First-principles data

Calculations on a germanium–yttrium defect pair (Ge<sub>Al</sub>–Y<sub>Al</sub>) in aluminum nitride (charge 0, spin 1/2, about C1 symmetry, nucleus: Al with 4 N at 1.83 to 1.91 Å, 3.19 Å from the atom with the most spin) with HSE06 (remark: this charge is never the stable one; the isotropic part lacks core polarization) yield a smallest-magnitude principal component of A(²⁷Al) of 9.08 MHz, a principal ²⁷Al hyperfine coupling of second-largest magnitude of 9.67 MHz and a principal ²⁷Al hyperfine coupling of largest magnitude of 13.5 MHz.

Calculations on a lead atom occupying an aluminum lattice site in sapphire (alumina) (charge 0, spin 1/2, about C3 symmetry, nucleus: Al with 6 O at 1.81 to 1.99 Å, 3.17 Å from the atom with the most spin, mean of 3 alike) with HSE06 (remark: the isotropic part lacks core polarization) yield a smallest-magnitude principal component of A(²⁷Al) of -4.06 MHz, a principal ²⁷Al hyperfine coupling of second-largest magnitude of -4.83 MHz and a principal ²⁷Al hyperfine coupling of largest magnitude of -5.57 MHz.